Calculated properties

r²SCAN+rVV10 gives Fm-3m Au(100) on P4/nmm AcOBr(001) a shortest interatomic distance across the interface of 3.04 Å and an interfacial dipole shift of 0.794 eV.
r²SCAN+rVV10 predicts that fcc Pt (111) on a cubic Fe₄N (111) substrate has a work of separation (WoS) of 5.29 J m-2, a shortest interatomic distance across the interface of 2.58 Å and a contact potential difference Φ(Pt) − Φ(Fe₄N) of 0.987 eV.
r²SCAN+rVV10 predicts that hexagonal AgCoO₂ (10-10) on a cubic SrTiO₃ (110) substrate has a work of separation (WoS) of 0.778 J m-2, a shortest interatomic distance across the interface of 2.05 Å and an interfacial dipole shift of 0.811 eV.
r²SCAN with HSE06 band edges predicts that LaSi on AlSb(001) (remark: this method failed a lab check: a barrier's change between two contacts on one III–V crystal; this method failed a lab check: a barrier's change between two nitrides or other such compounds on Si or Ge) has an n-SBH of 0.659 eV and a p-SBH of 0.912 eV.
r²SCAN with HSE06 band edges gives the BAs (110)–CoSi₂ interface (remark: this method failed a lab check: a barrier's change between two contacts on one III–V crystal; this method failed a lab check: a barrier's change between two nitrides or other such compounds on Si or Ge) an n-SBH of 1.44 eV and a p-SBH of 0.324 eV.
r²SCAN+rVV10 with HSE06 band edges gives orthorhombic PtGe₂ (010) deposited on α-SnWO₄ (010) (remark: this method failed a lab check: a barrier's change between two metals on one substrate) an n-SBH of 0.126 eV and a p-SBH of 1.65 eV.
r²SCAN predicts that KBiF₄ (P4/mmm) has a cell volume per atom of 16.4 Å³/atom.
r²SCAN+rVV10 gives cubic KTaO₃ (110) on an orthorhombic Sb₂Se₃ (100) substrate a work of separation (WoS) of 0.587 J m-2, a shortest interatomic distance across the interface of 3.01 Å and an interfacial dipole shift of -0.322 eV.
a dielectric-dependent hybrid+SOC gives PbZr0.5Ti0.5O3/SrSnO3 on SrSnO3(001) a VBO (PbZr₀.₅Ti₀.₅O₃ relative to SrSnO₃) of 1.52 eV, a computed energy gap of PbZr₀.₅Ti₀.₅O₃ of 3.16 eV and a computed energy gap of SrSnO₃ of 4.28 eV.
r²SCAN+rVV10 with HSE06 band edges predicts that I41/amd ZrSiO4(100) on F-43m ZnTe(110) has a VBO (ZrSiO₄ relative to ZnTe) of -3.84 eV and a CBO (ZrSiO₄ relative to ZnTe) of 0.618 eV.
r²SCAN+rVV10 predicts that P4/nmm ZrSiS(001) on P-3m1 Ge2As2Te5(0001), fit 2 (remark: this method failed a lab check: work of separation) has a work of separation (WoS) of 0.358 J m-2.
r²SCAN+rVV10 with HSE06 band edges predicts that Fm-3m Au(111) on R3m MoS2(0001) (remark: this method failed a lab check: a barrier's change between two metals on one substrate) has an n-SBH of 0.577 eV and a p-SBH of 0.833 eV. Measurements on Au on MoS2 find a Schottky barrier for electrons of 0.3 eV (five layers thick, back-gated transistor contact).
r²SCAN gives Zn₃TeSe₂(101) surface (Cc) a surface energy σ of 0.37 J m-2.
r²SCAN+rVV10 with HSE06 band edges gives P4/mmm TiAl(001) on R3m InSe(0001), fit 2 (remark: this method failed a lab check: a barrier's change between two metals on one substrate) an n-SBH of 0.580 eV and a p-SBH of 0.544 eV.
r²SCAN+rVV10 with HSE06 band edges predicts that P21/c SrNb2O6(010) on P4/nmm CaHBr(001) has a VBO (SrNb₂O₆ relative to CaHBr) of -0.521 eV and a CBO (SrNb₂O₆ relative to CaHBr) of -1.17 eV.
r²SCAN+rVV10 predicts that orthorhombic RuB₂ (100) on a cubic ZrO₂ (111) substrate has a shortest interatomic distance across the interface of 1.41 Å and an interfacial dipole shift of 0.865 eV.
r²SCAN+rVV10 predicts that Fm-3m LaH2(111) on Fm-3m PbTe(111) has a shortest interatomic distance across the interface of 3.19 Å and an interfacial dipole shift of -0.677 eV.
r²SCAN+rVV10 with HSE06 band edges gives bcc Ta (100) deposited on monoclinic TaON (11-1) (remark: this method failed a lab check: a barrier's change between two metals on one substrate) an n-SBH of 0.378 eV and a p-SBH of 2.70 eV.
r²SCAN+rVV10 with HSE06 band edges predicts that body-centered tetragonal In (110) deposited on tetragonal TeO₂ (101) (remark: this method failed a lab check: a barrier's change between two metals on one substrate) has an n-SBH of 1.47 eV and a p-SBH of 2.66 eV.
r²SCAN+rVV10 with HSE06 band edges gives trigonal CaZn₂P₂ (0001) deposited on monoclinic TiS₃ (001) a VBO (CaZn₂P₂ relative to TiS₃) of 0.677 eV and a CBO (CaZn₂P₂ relative to TiS₃) of 1.09 eV.
HSE06+SOC predicts that the Al₀.₄₃₇₅In₀.₅₆₂₅As–In₀.₅Al₀.₁₂₅Ga₀.₃₇₅As heterointerface, strained to InP (001) has a CBO (In0.5Al0.125Ga0.375As relative to Al0.4375In0.5625As) of -0.317 eV, a VBO (Al0.4375In0.5625As relative to In0.5Al0.125Ga0.375As) of -0.151 eV, a computed energy gap of Al0.4375In0.5625As of 1.29 eV and a computed energy gap of In₀.₅Al₀.₁₂₅Ga₀.₃₇₅As of 0.825 eV.
r²SCAN+rVV10 gives monoclinic ScTaO₄ (110) on a cubic LiCl (100) substrate a work of separation (WoS) of 0.627 J m-2, a shortest interatomic distance across the interface of 1.90 Å and an interfacial dipole shift of -0.709 eV.
r²SCAN+rVV10 with HSE06 band edges gives the BiOI monolayer/PdBi₂ interface (remark: this method failed a lab check: a barrier's change between two contacts, against spectra) an n-SBH of -0.430 eV and a p-SBH of 2.48 eV.
r²SCAN+rVV10 predicts that orthorhombic PtSi (100) on an orthorhombic BaAg₂ (011) substrate has a work of separation (WoS) of 2.19 J m-2, a shortest interatomic distance across the interface of 2.51 Å and a contact potential difference Φ(PtSi) − Φ(BaAg₂) of 2.74 eV.